Calculated properties

Dy2Fe15Co2C(010) in C2/m, #12 by r2SCAN -> surface energy per unit area 2.09 J/m²
Mg3ZnTe4 in P-43m by HSEsol -> computed E_gap 2.74 eV
MgZn4O5 in P3m1 by Boltzmann equation in r2SCAN -> max-to-min anisotropy ratio of the phonon thermal conductivity at 300 K from r²SCAN BTE calculations 1.88, 300 K lattice thermal conductivity (LTC) in the lowest-κ direction from r2SCAN Boltzmann transport calculations 19.00 W/m-K, mean ratio of phonon line width to phonon frequency at 300 K (DFT-BTE, r2SCAN) 0.82 %, directionally averaged lattice contribution to the thermal conductivity at 300 K (DFT, r2SCAN) 30.19 W/m-K
Fe2GeO5 in P-1, #2 by r2SCAN+U (remark: without LO-TO splitting) -> ω_max(Γ) 812 cm^-1
SiAs4Te7 in P-3m1, #164 by r2SCAN+D4 -> net magnetization 0.00 μB/atom
ordered Mg0.5Cd0.5Se in P-4m2, #115 by evGW0 -> computed E_gap 3.23 eV
Ni3Pd7 in C2/m by r2SCAN -> mass per unit volume 11.00 g/cm^3, energy of cohesion 4.25 eV atom⁻¹
Cd4BeTe5 in I-4, #82 by HSE06 -> computed minimum direct band gap 1.92 eV, mass per unit volume 5.65 g/cm^3, energy above the convex hull of competing phases 18 meV atom⁻¹